Calculated properties

Task: estimate the DFT (PBEsol) result for InGa<sub>2</sub>B<sub>2</sub>As<sub>5</sub> [R3m].
Answer: volume 19.9 Å³/atom

Experimentally, SnO2 (P42/mnm) has a band gap of 3.64 eV.
Q: What does HISS give for fluorite-type tin dioxide?
A: The calculated E<sub>gap</sub> is 2.82 eV.